First-principles data

With WC, we obtain for tetragonal AlPt2Pd (P4/mmm, #123) (remark: doubtful: it includes the strain energy of another functional's geometry) an E_form of -0.69 eV/atom.
With HSE, we obtain for cubic WBa3O6 (Fm-3m, #225) (at 10 GPa) a calculated smallest direct gap of 4.161 eV and a directionally averaged hole effective mass (harmonic mean) of 0.714 m_e.
With TASK, we obtain for trigonal Cd5BeTe6 (P3m1, #156) an electron effective mass m* of 0.15 m_e.
With r²SCAN, we obtain for orthorhombic ordered Mo0.5W0.5CuRh (Imm2, #44) an average volume per atom of 13.7 A^3/atom.